Calculated properties

- α-Al2O3 [R-3c], (Ca_Al + Va_O) complex, charge +2, spin 1/2, about C1 symmetry, nucleus: Al with 6 O at 1.85 to 1.95 Å, 1.94 Å from the atom with the most spin: r2SCAN on HSE06 geometries quadrupole coupling eQVzz/h of ²⁷Al 4.42 MHz, net spin on the atom (in its Voronoi cell) -0.006 electrons
- wurtzite AlN, (Si_Al + Va_N) complex, charge -1, spin 1/2, about Cs symmetry, nucleus: Al with 3 N at 2.00 to 2.01 Å, with the most spin: HSE06 quadrupole coupling eQVzz/h of ²⁷Al 5.75 MHz, field-gradient asymmetry η 0.56, net spin on the atom (in its Voronoi cell) 0.216 electrons, net s spin on the atom (in its PAW sphere) 0.006 electrons, net p spin on the atom (in its PAW sphere) 0.039 electrons, net d spin on the atom (in its PAW sphere) 0.023 electrons